When a substitutional fluorine impurity (F_O) in amorphous InGaZnO4 (charge +1, as a fluoride ion, with F bonded to Ga at 2.01 Å, In at 2.34 Å, In at 2.42 Å, Zn at 2.43 Å) is calculated with r²SCAN (remark: a learned potential made the glass), the harmonic frequency of the defect's highest localized mode with the host clamped is 337 cm-1 and the atoms-in-molecules (AIM) charge on that fluorine atom is -0.81 e.